Relaxed structures from a DFT study of Fe on Ga's site at the Ga core of the perfect 60° dislocation in GaAs (F-43m)

They can include metastable forms and reference structures, such as a clean host or a free molecule. Learned potentials proposed many of the starting structures, and made any amorphous part.

The defect in the dipole's cell (As288FeGa287, net moment 3 μB), relaxed in r2SCAN:
576
Lattice="18.9511 -19.7375 -0.8986 22.6495 19.7375 0.508 0 0 16.0337" pbc="T T T"
As 24.877 -0.422 -0.212
Ga 27.132 0.459 -0.197
As 23.027 -3.704 0.01
Ga 18.343 -2.878 -0.002
Ga 25.333 -2.861 0.019
Ga 23.186 -6.166 0.14
As 16.105 -3.75 0.087
As 20.636 -16.861 0.215
Ga 23.021 -16.026 0.21
As 23.186 -13.56 0.238
As 25.603 -10.28 0.231
Ga 20.931 -9.447 0.224
As 20.879 -6.988 0.163
As 27.948 -6.935 0.203
Ga 16.271 -6.189 0.225
As 30.293 -3.484 0.183
Ga 16.126 -16.017 0.281
As 16.274 -13.567 0.334
Ga 25.552 -12.77 0.252
Ga 18.582 -12.733 0.27
As 18.626 -10.278 0.269
Ga 27.949 -9.451 0.269
Ga 30.285 -6.026 0.267
Ga 14.07 -9.471 0.39
As 14.013 -7.05 0.393
Ga 11.643 -3.014 0.42
As 11.136 -0.639 0.384
As 11.786 -10.28 0.515
Ga 32.769 -2.8 0.483
Ga 9.472 -6.365 0.625
As 7.16 -7.046 0.729
As 9.468 -3.983 0.748
As 40.392 -0.437 0.673
Ga 35.878 0.515 0.736
As 33.312 -0.344 0.754
Ga 5.161 -2.858 0.88
As 36.444 2.913 0.858
Fe 30.815 0.646 0.969
Ga 32.108 3.989 0.999
Ga 34.442 7.053 0.965
As 5.699 -0.441 1.076
Ga 8.129 0.33 1.07
Ga 1.177 0.443 1.054
As 8.821 2.741 1.14
As 29.966 2.94 1.128
As 32.129 6.375 1.059
Ga 27.575 7.068 1.25
Ga 29.813 10.285 1.169
Ga 11.361 3.446 1.266
As 11.316 5.996 1.25
Ga 13.654 6.915 1.326
As 13.656 9.436 1.274
As 27.526 9.49 1.265
Ga 15.999 10.265 1.348
Ga 25.328 13.585 1.344
Ga 25.48 3.732 1.398
As 18.411 6.149 1.407
As 25.326 6.18 1.35
Ga 20.718 6.978 1.402
As 20.67 9.441 1.376
Ga 22.975 10.277 1.353
As 23.024 12.735 1.383
As 16.055 12.756 1.353
Ga 18.414 13.553 1.398
As 25.494 16.038 1.424
As 14.451 -0.542 1.546
As 16.261 2.832 1.462
As 23.238 2.857 1.504
Ga 18.566 3.683 1.491
As 18.598 16.021 1.462
Ga 20.975 16.86 1.471
As 28.636 -0.249 1.741
Ga 16.684 0.384 1.667
Ga 23.656 0.416 1.739
As 21.391 -0.437 1.752
As 19.529 -3.712 2.024
Ga 21.807 -2.878 1.984
As 26.621 -3.642 2.058
Ga 14.935 -2.927 2.073
Ga 28.944 -2.697 2.101
Ga 19.534 -16.019 2.228
Ga 22.04 -12.731 2.243
As 22.095 -10.265 2.23
Ga 24.426 -9.449 2.225
As 17.425 -7.006 2.229
As 24.396 -6.971 2.159
Ga 19.705 -6.165 2.159
Ga 26.723 -6.124 2.183
As 17.191 -16.88 2.268
As 19.708 -13.561 2.267
As 29.116 -10.326 2.292
Ga 17.487 -9.451 2.279
As 31.468 -6.901 2.305
Ga 15.183 -12.714 2.354
As 15.202 -10.282 2.38
Ga 12.87 -6.259 2.416
Ga 33.839 -6.124 2.45
As 12.75 -3.847 2.403
Ga 10.637 -9.517 2.544
As 33.972 -3.631 2.496
As 10.612 -7.119 2.602
Ga 36.408 -2.869 2.565
As 36.907 -0.431 2.704
Ga 39.319 0.429 2.683
Ga 6.07 -6.206 2.758
Ga 8.456 -3.094 2.795
Ga 32.461 0.844 2.819
As 6.152 -3.775 2.859
Ga 35.454 3.821 2.892
As 2.253 -0.418 3.049
As 33.145 3.162 3.004
As 35.537 6.238 2.955
As 9.043 -0.727 3.097
Ga 4.637 0.436 3.078
As 5.199 2.861 3.109
Ga 7.652 3.617 3.139
Ga 28.829 3.81 3.123
Ga 30.989 7.116 3.091
As 30.964 9.518 3.149
As 7.758 6.109 3.162
As 28.741 6.242 3.207
Ga 10.139 6.884 3.233
As 12.672 2.703 3.309
As 24.116 9.451 3.348
Ga 12.486 10.308 3.257
Ga 26.396 10.303 3.281
As 26.423 12.74 3.332
Ga 13.149 0.232 3.429
As 26.635 2.897 3.402
Ga 14.995 3.632 3.423
As 14.883 6.117 3.354
As 21.891 6.157 3.41
Ga 17.211 6.962 3.397
Ga 24.172 6.999 3.356
As 17.179 9.441 3.361
Ga 19.508 10.26 3.38
As 19.565 12.728 3.399
Ga 21.895 13.561 3.396
Ga 24.42 16.885 3.443
As 19.781 2.856 3.519
Ga 22.058 3.7 3.486
As 22.083 16.021 3.462
Ga 27.206 0.491 3.621
As 17.912 -0.444 3.718
As 24.938 -0.416 3.747
Ga 20.176 0.409 3.71
As 23.031 -3.7 4.018
Ga 18.343 -2.878 4.006
Ga 25.337 -2.859 4.012
Ga 23.189 -6.164 4.147
As 16.105 -3.749 4.095
As 20.638 -16.861 4.222
Ga 23.022 -16.025 4.217
As 23.188 -13.559 4.246
As 25.607 -10.277 4.238
Ga 20.931 -9.447 4.232
As 20.881 -6.986 4.171
As 27.956 -6.925 4.211
Ga 16.271 -6.188 4.233
As 30.318 -3.45 4.179
Ga 16.119 -16.026 4.285
As 16.274 -13.573 4.341
Ga 25.553 -12.767 4.26
Ga 18.58 -12.735 4.278
As 18.626 -10.279 4.278
Ga 27.952 -9.443 4.277
Ga 30.294 -5.998 4.276
Ga 14.071 -9.469 4.4
As 14.014 -7.048 4.402
Ga 11.642 -3.015 4.429
As 11.136 -0.64 4.394
As 11.786 -10.273 4.528
Ga 32.816 -2.74 4.492
Ga 9.472 -6.367 4.633
As 7.159 -7.048 4.737
As 40.398 -0.437 4.673
As 33.395 -0.292 4.739
Ga 35.848 0.471 4.711
As 9.467 -3.984 4.757
Ga 5.16 -2.858 4.888
As 36.451 2.878 4.861
Ga 34.442 7.061 4.984
As 5.697 -0.441 5.084
Ga 8.128 0.33 5.079
Ga 1.179 0.443 5.057
As 8.821 2.741 5.148
Ga 32.126 4.004 5.062
As 32.128 6.387 5.084
As 29.912 3.106 5.173
Ga 27.582 7.047 5.224
Ga 29.813 10.281 5.175
Ga 11.361 3.447 5.274
As 11.317 5.997 5.258
Ga 13.654 6.917 5.334
As 13.657 9.438 5.282
As 27.529 9.475 5.258
Ga 25.476 3.727 5.402
As 18.412 6.15 5.415
As 25.329 6.175 5.353
Ga 20.719 6.978 5.41
As 20.671 9.442 5.385
Ga 16 10.269 5.355
Ga 22.976 10.276 5.359
As 23.023 12.735 5.391
As 16.055 12.76 5.358
Ga 18.414 13.557 5.403
Ga 25.328 13.585 5.352
As 25.493 16.038 5.433
As 16.263 2.833 5.47
As 23.235 2.855 5.502
Ga 18.567 3.683 5.497
As 18.597 16.025 5.461
Ga 20.975 16.861 5.474
As 14.452 -0.541 5.554
As 21.407 -0.436 5.742
Ga 16.685 0.384 5.674
Ga 23.679 0.417 5.703
As 28.299 -0.367 5.769
As 19.529 -3.712 6.031
Ga 21.807 -2.879 5.989
As 26.613 -3.658 6.065
Ga 14.935 -2.926 6.081
Ga 28.959 -2.773 6.124
Ga 30.263 0.914 6.131
Ga 19.533 -16.02 6.234
As 22.094 -10.267 6.238
Ga 24.425 -9.452 6.232
As 17.426 -7.007 6.237
As 24.392 -6.977 6.167
Ga 19.705 -6.166 6.166
Ga 26.719 -6.136 6.191
As 17.194 -16.881 6.273
As 19.709 -13.562 6.274
Ga 22.04 -12.732 6.251
As 29.118 -10.323 6.3
Ga 17.487 -9.453 6.287
As 31.472 -6.893 6.311
Ga 15.183 -12.719 6.361
As 15.202 -10.286 6.388
Ga 12.87 -6.257 6.425
As 12.75 -3.845 6.412
Ga 33.844 -6.119 6.456
As 33.993 -3.628 6.497
Ga 10.638 -9.511 6.555
As 10.613 -7.114 6.612
Ga 36.426 -2.862 6.574
As 36.932 -0.427 6.689
Ga 39.324 0.426 6.683
Ga 6.07 -6.208 6.766
Ga 8.455 -3.094 6.803
Ga 32.554 0.746 6.847
As 6.151 -3.776 6.867
Ga 35.463 3.803 6.889
As 33.177 3.096 7.011
As 35.541 6.223 6.961
As 9.042 -0.727 7.106
As 2.249 -0.416 7.058
Ga 4.634 0.436 7.086
As 5.199 2.862 7.117
Ga 7.651 3.618 7.147
Ga 30.991 7.131 7.111
Ga 28.762 3.915 7.177
As 7.759 6.11 7.17
As 28.717 6.319 7.236
Ga 10.14 6.886 7.241
As 30.963 9.53 7.163
As 12.673 2.703 7.317
Ga 12.487 10.313 7.265
Ga 26.401 10.291 7.282
As 26.424 12.731 7.337
Ga 13.15 0.233 7.438
As 26.607 2.907 7.428
Ga 14.997 3.632 7.431
As 14.884 6.118 7.362
As 21.894 6.154 7.417
Ga 17.212 6.963 7.405
Ga 24.175 6.998 7.362
As 17.179 9.442 7.368
As 24.117 9.449 7.354
Ga 19.509 10.263 7.388
As 19.564 12.731 7.406
Ga 21.894 13.563 7.404
As 19.783 2.855 7.525
Ga 22.06 3.696 7.494
As 22.08 16.023 7.47
Ga 24.418 16.887 7.451
As 17.92 -0.444 7.722
Ga 20.187 0.409 7.708
Ga 27.053 0.487 7.713
As 24.834 -0.438 7.779
As 23.022 -3.709 8.025
Ga 18.344 -2.878 8.013
Ga 25.329 -2.874 8.023
As 16.105 -3.749 8.103
As 20.639 -16.861 8.23
Ga 23.021 -16.026 8.225
As 25.607 -10.277 8.247
Ga 20.93 -9.45 8.24
As 20.877 -6.99 8.179
As 27.958 -6.926 8.22
Ga 16.271 -6.189 8.241
Ga 23.184 -6.172 8.155
As 30.337 -3.445 8.202
Ga 16.123 -16.03 8.293
As 16.277 -13.576 8.349
As 23.188 -13.559 8.254
Ga 25.554 -12.768 8.269
Ga 18.581 -12.737 8.286
As 18.625 -10.282 8.286
Ga 27.954 -9.444 8.285
Ga 30.299 -6 8.286
Ga 14.07 -9.472 8.407
As 14.014 -7.05 8.41
Ga 11.642 -3.013 8.437
As 11.135 -0.638 8.402
As 11.786 -10.279 8.534
Ga 32.864 -2.748 8.507
Ga 9.471 -6.364 8.643
As 7.158 -7.044 8.748
As 40.394 -0.434 8.684
Ga 35.907 0.448 8.721
As 9.467 -3.982 8.766
As 33.514 -0.33 8.77
Ga 5.158 -2.857 8.896
As 36.463 2.87 8.865
Ga 32.135 3.98 9.041
Ga 34.443 7.054 8.986
As 5.693 -0.44 9.093
Ga 8.125 0.33 9.087
Ga 1.175 0.442 9.068
As 32.132 6.368 9.087
As 8.82 2.741 9.156
As 29.897 3.128 9.17
Ga 29.811 10.287 9.189
Ga 11.361 3.447 9.282
As 11.317 5.998 9.266
Ga 13.655 6.917 9.342
Ga 27.566 7.071 9.264
As 13.658 9.439 9.289
As 27.523 9.492 9.28
Ga 25.459 3.736 9.429
As 18.414 6.149 9.422
As 25.32 6.182 9.37
Ga 20.721 6.978 9.418
As 20.671 9.442 9.392
Ga 16 10.27 9.363
Ga 22.977 10.276 9.367
As 23.022 12.736 9.398
As 16.056 12.762 9.366
Ga 18.415 13.558 9.414
Ga 25.328 13.583 9.357
As 25.49 16.038 9.44
As 16.266 2.832 9.478
As 23.223 2.856 9.521
Ga 18.571 3.682 9.507
As 18.601 16.026 9.475
Ga 20.977 16.864 9.485
As 14.456 -0.541 9.561
Ga 16.692 0.384 9.681
Ga 23.634 0.417 9.745
As 21.377 -0.442 9.764
As 28.274 -0.363 9.78
As 19.526 -3.715 10.04
Ga 21.803 -2.883 10
Ga 30.259 0.909 10.045
As 26.605 -3.662 10.076
Ga 14.936 -2.927 10.089
Ga 28.946 -2.773 10.127
Ga 19.536 -16.021 10.243
As 22.093 -10.268 10.246
Ga 24.424 -9.455 10.241
As 17.423 -7.01 10.245
As 24.39 -6.979 10.176
Ga 19.702 -6.169 10.175
Ga 26.717 -6.141 10.199
As 17.2 -16.882 10.282
As 19.71 -13.563 10.283
Ga 22.04 -12.733 10.259
As 29.117 -10.325 10.309
Ga 17.485 -9.455 10.295
As 31.473 -6.898 10.321
Ga 15.182 -12.722 10.366
As 15.201 -10.289 10.395
Ga 12.871 -6.258 10.432
As 12.751 -3.845 10.419
Ga 33.846 -6.129 10.47
As 33.999 -3.641 10.524
Ga 10.638 -9.513 10.56
As 10.613 -7.116 10.619
Ga 36.431 -2.866 10.592
As 36.945 -0.432 10.723
Ga 39.331 0.425 10.707
Ga 6.069 -6.203 10.775
Ga 8.455 -3.092 10.812
Ga 32.543 0.738 10.784
As 6.15 -3.772 10.875
Ga 35.46 3.797 10.884
As 33.173 3.085 11.007
As 35.54 6.219 10.966
As 9.043 -0.726 11.113
As 2.244 -0.416 11.07
Ga 4.631 0.436 11.096
As 5.197 2.861 11.127
Ga 30.995 7.12 11.114
Ga 7.65 3.617 11.155
Ga 28.77 3.891 11.212
As 7.758 6.109 11.179
Ga 10.14 6.884 11.25
As 30.964 9.522 11.169
As 12.674 2.703 11.325
As 28.723 6.302 11.253
Ga 12.487 10.309 11.273
Ga 26.393 10.305 11.299
As 26.422 12.741 11.348
Ga 13.152 0.233 11.444
As 26.605 2.909 11.445
Ga 14.998 3.631 11.439
As 14.884 6.117 11.369
As 21.89 6.156 11.43
Ga 17.213 6.962 11.412
Ga 24.17 7 11.381
As 17.18 9.442 11.376
As 24.114 9.451 11.366
Ga 19.509 10.263 11.397
As 19.564 12.732 11.417
Ga 21.894 13.564 11.413
As 19.782 2.856 11.54
Ga 22.059 3.698 11.515
As 22.078 16.025 11.482
Ga 24.417 16.886 11.461
As 17.914 -0.445 11.737
Ga 20.178 0.409 11.733
Ga 27.06 0.496 11.745
As 24.839 -0.435 11.796
As 23.02 -3.709 12.035
Ga 18.343 -2.879 12.023
Ga 25.325 -2.872 12.037
As 16.105 -3.75 12.112
As 20.636 -16.861 12.242
Ga 23.02 -16.027 12.236
Ga 20.929 -9.45 12.248
As 20.876 -6.991 12.188
As 27.953 -6.931 12.229
Ga 16.271 -6.19 12.249
Ga 23.183 -6.172 12.164
As 30.319 -3.456 12.206
Ga 16.126 -16.028 12.296
As 23.187 -13.56 12.264
Ga 25.553 -12.77 12.278
Ga 18.581 -12.736 12.294
As 18.625 -10.282 12.294
As 25.605 -10.279 12.256
Ga 27.952 -9.449 12.294
Ga 30.293 -6.011 12.294
As 16.276 -13.575 12.356
Ga 14.07 -9.472 12.414
As 14.013 -7.051 12.418
Ga 11.643 -3.013 12.445
As 11.137 -0.638 12.408
As 11.786 -10.279 12.541
Ga 32.829 -2.77 12.518
Ga 9.472 -6.364 12.65
As 40.389 -0.435 12.709
As 33.446 -0.333 12.748
Ga 35.874 0.458 12.731
As 7.159 -7.043 12.754
As 9.468 -3.982 12.773
Ga 5.159 -2.856 12.906
As 36.463 2.872 12.865
Ga 32.138 3.972 13.038
Ga 34.442 7.054 12.988
As 5.695 -0.44 13.101
Ga 8.126 0.33 13.095
Ga 1.174 0.442 13.085
As 32.133 6.362 13.094
As 8.82 2.741 13.165
As 29.913 3.106 13.206
Ga 29.812 10.288 13.193
Ga 11.361 3.446 13.29
As 11.316 5.996 13.275
Ga 13.655 6.914 13.35
Ga 27.566 7.072 13.271
As 13.658 9.434 13.297
As 27.524 9.493 13.287
As 18.411 6.15 13.432
As 25.322 6.179 13.382
Ga 20.718 6.978 13.43
As 20.67 9.442 13.401
Ga 16.001 10.265 13.373
Ga 22.975 10.278 13.378
As 23.022 12.737 13.407
As 16.057 12.755 13.379
Ga 18.415 13.557 13.427
Ga 25.327 13.586 13.37
As 25.492 16.039 13.449
As 16.263 2.832 13.487
As 23.236 2.858 13.537
Ga 18.567 3.683 13.517
Ga 25.478 3.731 13.462
As 18.597 16.026 13.496
Ga 20.974 16.863 13.5
As 14.452 -0.542 13.571
Ga 16.685 0.384 13.693
As 21.393 -0.437 13.781
As 28.273 -0.36 13.804
Ga 23.658 0.42 13.772
As 19.528 -3.713 14.049
Ga 21.805 -2.879 14.012
As 26.603 -3.659 14.085
Ga 14.936 -2.927 14.098
Ga 28.944 -2.771 14.137
Ga 24.423 -9.455 14.249
As 24.389 -6.979 14.185
Ga 19.704 -6.166 14.184
Ga 26.715 -6.139 14.207
As 17.186 -16.879 14.295
Ga 19.531 -16.02 14.254
As 19.706 -13.562 14.292
Ga 22.039 -12.733 14.268
As 22.092 -10.268 14.255
As 29.116 -10.328 14.318
Ga 17.487 -9.452 14.303
As 17.425 -7.007 14.254
As 31.469 -6.907 14.328
Ga 30.208 0.944 14.261
Ga 15.185 -12.716 14.373
As 15.202 -10.284 14.404
Ga 12.871 -6.257 14.44
As 12.751 -3.845 14.428
Ga 33.841 -6.135 14.477
As 33.978 -3.644 14.534
Ga 10.64 -9.511 14.568
As 10.614 -7.114 14.627
Ga 36.409 -2.867 14.607
As 36.888 -0.424 14.745
Ga 39.307 0.43 14.723
Ga 6.07 -6.206 14.783
Ga 8.456 -3.093 14.82
Ga 32.606 0.768 14.773
As 6.152 -3.774 14.883
Ga 35.478 3.813 14.879
As 33.193 3.11 15.013
As 35.543 6.23 14.971
As 9.043 -0.727 15.121
As 2.252 -0.417 15.078
Ga 4.637 0.436 15.105
As 5.199 2.861 15.135
Ga 30.992 7.132 15.115
Ga 7.651 3.617 15.164
As 7.758 6.108 15.188
As 30.966 9.531 15.173
As 12.672 2.703 15.333
Ga 28.815 3.911 15.26
As 28.723 6.317 15.259
Ga 10.139 6.882 15.258
Ga 12.486 10.303 15.28
Ga 26.396 10.3 15.309
Ga 14.996 3.631 15.448
As 14.882 6.117 15.379
As 21.892 6.156 15.438
Ga 17.211 6.961 15.422
Ga 24.171 7.003 15.388
As 17.179 9.44 15.386
As 24.115 9.453 15.374
Ga 19.508 10.26 15.406
As 19.565 12.728 15.426
As 26.423 12.738 15.357
Ga 21.895 13.561 15.423
Ga 13.15 0.233 15.454
As 19.78 2.856 15.547
As 26.648 2.888 15.456
Ga 22.058 3.698 15.523
As 22.082 16.021 15.491
Ga 24.419 16.886 15.47
As 17.914 -0.444 15.745
Ga 20.178 0.41 15.741
